[DFT (r2SCAN)] Ag at the Σ9 (221)[1-10] symmetric tilt grain boundary in fcc Rh, substituting for Rh 2.4 Å from the boundary plane, one solute atom per 0.87 nm² (remark: this method missed its lab check): segregation energy relative to a substitutional site in bulk Rh (negative = favorable segregation) = -0.23 eV